DFT results

DFT (PBEsol) run on CoRhAs2P2 (Pc) finished: hole mass (harmonic mean over directions) = 0.293 m_e, median energy of the optical transitions = 2.635 eV, energy of mixing from RhAsP and CoAsP in the P21/c structure = 22.47 meV/atom
DFT (r2SCAN) run on Tl7InTe4 (P3m1) (remark: doubtful: the gap is so narrow that the bands may be inverted) finished: hole mass (harmonic mean over directions) = 0.199 m_e